BeGeSb2 in I-42d
functional: r2SCAN meta-GGA
volume: 25.5 Å³ per atom

Pt$_2$Ru in I4/mmm
functional: r2SCAN meta-GGA
formation energy: 0.13 eV per atom

WPtAl in P4/nmm
functional: DFT (PBEsol)
phonon-limited resistivity at 300 K: 13.5 μΩ cm

CsLiMgO2 in C2/m
functional: HSE06 hybrid DFT
volume: 15.4 Å³ per atom

Ir2InGe in P4/mmm
functional: AM05
volume: 15.3 Å³ per atom

SrTiPt2Al in I-4m2
functional: DFT (PBEsol)
bulk modulus: 110 GPa

IrLaNaSr$_2$ in P4/mmm, lattice parameters set to Sr$_2$CaLaIr values
functional: HISS
density of states within about 0.2 eV of the Fermi level: 0.507 states/eV per atom

MoMnTi in Imma
functional: r2SCAN meta-GGA
remark: doubtful
density: 7.224 g/cm³
mean distance to the nearest neighbour: 2.659 Å
lattice constant a: 5.003 Å
lattice constant b: 5.128 Å
lattice constant c: 7.123 Å
mean distance from the Mn site to its 6 nearest neighbours: 2.538 Å

InSbO$_3$ in Pna2$_1$
functional: HSE06+BSE
refractive index at 589 nm with excitons: 2.274

TlBa$_2$RbI$_6$ in R3
functional: r2SCAN meta-GGA
formation energy: -1.85 eV per atom

CoK$_2$F$_2$Br$_2$ in C2/m, (001) in-plane biaxial strain of +2%
functional: HSE06 hybrid DFT
remark: without LO-TO splitting
highest zone-center phonon: 458 cm⁻¹

Fe$_4$As$_3$PTe$_4$ in P1
functional: DFT (PBEsol)
remark: doubtful
hole mass (harmonic mean over directions): 1.171 m_e